Calculated properties

Ta3NbW2C3 (P3m1, No. 156) by SCAN -> DOS near EF (about ±0.2 eV) 0.344 states/eV per atom
LuMgSn2 (P4/nmm, No. 129) by r2SCAN+D3(BJ) -> DOS near EF (about ±0.2 eV) 0.470 states/eV per atom
Na2ScRuO6 (Fm-3m, No. 225) by MS0 -> DOS near EF (about ±0.2 eV) 0.340 states/eV per atom
MoMnFeZn (F-43m, No. 216), -4.5% (001) biaxial strain, out-of-plane dimension fixed by DFT (PBEsol) -> DOS near EF (about ±0.2 eV) 0.950 states/eV per atom, average Fermi velocity 2.018 10⁵ m/s, spin polarization near EF -65.05 %, largest on-site spin moment 0.566 μB, magnetocrystalline anisotropy K per atom (K > 0 for an easy axis) 0.005 meV atom⁻¹, Ku 0.075 MJ/m³
La4Sc2O (I4/mmm) by r2SCAN meta-GGA -> DOS near EF (about ±0.2 eV) 1.419 states/eV per atom
SrZrSb (I4/mmm, No. 139), +2.4% isotropic strain within the (001) plane by DFT (PBEsol) -> DOS near EF (about ±0.2 eV) 1.039 states/eV per atom, ΔE vs. the undeformed cell 9.839 meV atom⁻¹, mean in-plane stress (negative in compression) 2.180 GPa
TiMoCN (P4/mmm, No. 123), keeping the TiZrCN lattice by DFT (PBEsol) -> DOS near EF (about ±0.2 eV) 0.601 states/eV per atom, average Fermi velocity 5.401 10⁵ m/s
RbAgBr3 (I4/m, No. 87), ε = +3% along [100], all other strain components zero by r2SCAN meta-GGA -> DOS near EF (about ±0.2 eV) 0.209 states/eV per atom
TiIn2AlO6 (R3, No. 146) by r2SCAN+SOC -> DOS near EF (about ±0.2 eV) 0.432 states/eV per atom, largest on-site spin moment 0.783 μB, largest absolute orbital contribution to an atom's magnetic moment 0.039 μB
Ti2O (P42/mnm, No. 136) by rMS-RPBEl -> DOS near EF (about ±0.2 eV) 0.629 states/eV per atom
MgZn5 (P-62m, No. 189), keeping the AuZn5 lattice by vdW-DF-cx -> DOS near EF (about ±0.2 eV) 0.238 states/eV per atom
FeCoPdMn (I-4m2), on the lattice of FePtPdMn by DFT (PBEsol) -> DOS near EF (about ±0.2 eV) 0.936 states/eV per atom, average Fermi velocity 2.362 10⁵ m/s, spin polarization near EF -52.67 %, largest on-site spin moment 3.538 μB
Pd7PbP2 (I4/mmm), +2.4% biaxial strain in the (001) plane by MS-B86bl (remark: doubtful) -> DOS near EF (about ±0.2 eV) 0.494 states/eV per atom
Pt5CuAl4 (P4/mmm, No. 123) by DFT-LDA -> DOS near EF (about ±0.2 eV) 0.250 states/eV per atom
Fe2CoPd (P-6m2, No. 187), keeping the Fe2CoNi lattice by DFT-LDA -> DOS near EF (about ±0.2 eV) 1.829 states/eV per atom, average Fermi velocity 2.310 10⁵ m/s, spin polarization near EF 27.81 %, largest on-site spin moment 0.799 μB
AsSb (C2/m, No. 12) by vdW-DF3-opt1 -> DOS near EF (about ±0.2 eV) 0.082 states/eV per atom